Simulation summary

epsilon-W2C, Pb_W center, 1 out of 18 by DFT-LDA → average DOS within approximately ±0.4 eV of the Fermi level 0.512 states/eV per atom
VMoNbS6, sheet by r²SCAN+rVV10 → ionisation energy 6.04 eV